adsorbed Cu monomer on Ru(0001) stretched biaxially by 1.5% | RPBE (remark: the same calculation in r2SCAN+rVV10 missed its lab check on metal adatoms) | adsorption energy relative to the free atom (negative = bound): -2.808 eV
lone Cu adatom on a double pseudomorphic Ru layer supported on Cu(111) | DFT (PBEsol) (remark: the same calculation in r2SCAN+rVV10 missed its lab check on metal adatoms; the adatom is partly embedded, or the surface buckles under it; probably depends on the cell's size; the added element's arrangement is assumed) | adsorption energy relative to the free atom (negative = bound): -5.650 eV